DFT results

Task: estimate the PBE result for a (110) slab of MoWN2 in I4mm, No. 107 (6.0 Å thin film).
Answer: avg. NN distance rNN 2.015 angstrom, slab thickness d between the centres of the outermost atoms 4.353 angstrom and smallest interatomic separation 1.948 angstrom

Task: estimate the PBE result for the (10-10) surface of wurtzite InAs in P63mc (14.9 Å film).
Answer: electron affinity χ 4.41 eV
Experiment gives InAs (F-43m) an electron affinity of 4.9 eV (300 K).

Task: estimate the PBEsol result for the neutral nickel vacancy in NiCoSi4 in R-3m, No. 166 (24-atom supercell).
Answer: density of states within about 0.4 eV of the Fermi energy 0.262 states/eV per atom

Task: estimate the HSE06 result for an isolated sheet of BN (boron nitride).
Answer: electron affinity χ 1.00 eV

Task: estimate the HSE06 result for a (010) slab of Ge2SiC3 in Cm, No. 8 (6.4 Å thin film).
Answer: calculated minimum vertical band gap 1.060 eV

Task: estimate the MACE-MPA-0 (machine-learned potential) result for a neutral Si vacancy (10-fold site) in Ta5Si3 in Fmmm (32-atom cell, Si-rich).
Answer: E_form 4.23 eV

Task: estimate the PW91 result for the (110) surface of B2 AlPd in Pm-3m (4.3 Å film).
Answer: density of states within about 0.2 eV of the Fermi energy 0.434 states/eV per atom

Task: estimate the PET-OMAD-S (machine-learned potential) result for Cu3AgPt2 in Amm2, No. 38.
Answer: ΔEf -0.04 eV/atom